Simulation summary

O-covered Ag(111) at a coverage of 13.9 O atoms/nm², starting from the clean surface, reaction 1/2 O2(g) → O(surface), 0.86 nm² cell by RPBE//r²SCAN+rVV10 (remark: r2SCAN+rVV10 missed its lab check; a rebuilt layer, which a real surface needn't reach) => mean energy of reaction for building up this coverage from zero 0.00 eV, average reaction energy from 10.4 per nm² to this coverage 0.16 eV
rearranged form of bare monoclinic ZrO2(001), after replacing 2.8 O per nm² by 2 Br each, reaction O(surface) + 2 HBr(g) → 2 Br(surface) + H2O(g), 1.07 nm² cell by HSE06//r²SCAN+rVV10 (remark: not checked against measurements; a rebuilt layer, which a real surface needn't reach) => mean energy of reaction for building up this coverage from zero -1.56 eV, average reaction energy from 0.9 per nm² to this coverage -1.03 eV
4H-SiC(0001), with one H on each top Si atom, after replacing 3.1 H per nm² by I, reaction H(surface) + 1/2 I2(g) → I(surface) + 1/2 H2(g), 0.98 nm² cell by HSE06//r²SCAN+rVV10 (remark: r2SCAN+rVV10 missed its lab check on metals; on the hexagonally stacked one of this polytype's two terraces) => mean energy of reaction for building up this coverage from zero -0.62 eV
rutile-type GeO<sub>2</sub>(110) slab with 0.9 HF per nm² adsorbed on its originally bare surface, reaction HF(g) → HF(surface, split or whole), 1.07 nm² cell by r²SCAN+rVV10 (remark: not checked against measurements; sensitive to the slab's thickness) => mean energy of reaction for building up this coverage from zero -1.94 eV
initially bare Ir(100), after adsorbing 3.4 Cl per nm², reaction 1/2 Cl2(g) → Cl(surface), 1.18 nm² cell by r²SCAN+rVV10 (remark: this method missed its lab check) => mean energy of reaction for building up this coverage from zero -2.34 eV, average reaction energy from 0.9 per nm² to this coverage -2.34 eV
S/CoSi<sub>2</sub>(111) (Si-Co-Si trilayer termination) at 16.4 S nm⁻², from the clean surface, reaction S(g) → S(surface), 1.10 nm² cell by r²SCAN+rVV10 (remark: not checked against measurements; a rebuilt layer, which a real surface needn't reach) => mean energy of reaction for building up this coverage from zero -4.11 eV
initially clean, siloxane-terminated α-quartz SiO<sub>2</sub>(0001) with 2.8 O/nm² replaced by Cl (2 Cl per O), reaction O(surface) + Cl2(g) → 2 Cl(surface) + 1/2 O2(g), 1.44 nm² cell by rev-vdW-DF2//r²SCAN+rVV10 (remark: not checked against measurements; a rebuilt layer, which a real surface needn't reach) => mean energy of reaction for building up this coverage from zero 0.19 eV
S-covered Mo(211) at a coverage of 2.1 S atoms/nm², starting from the clean surface, reaction S(g) → S(surface), 0.97 nm² cell by rev-vdW-DF2//r²SCAN+rVV10 (remark: r2SCAN+rVV10 missed its lab check; r2SCAN+rVV10's magnetism here may be an artefact) => mean energy of reaction for building up this coverage from zero -6.05 eV